DFT results

According to r²SCAN, a Zn atom (bonded to 4 O; 3.90 Å from the defect) at interstitial H (charge +1; as a hydroxyl; nearest metals Ga at 2.5 Å, Zn at 2.5 Å, Ga at 2.7 Å, Ga at 3.4 Å and In at 3.4 Å) in a-InGaZnO4 cooled at a rate of 270 × 10¹² K/s (remark: such values missed their lab check; a learned potential made the glass) has a ⁶⁷Zn quadrupole coupling C_Q (eQV_zz/h) of -31.5 MHz and a η (EFG) of 0.69.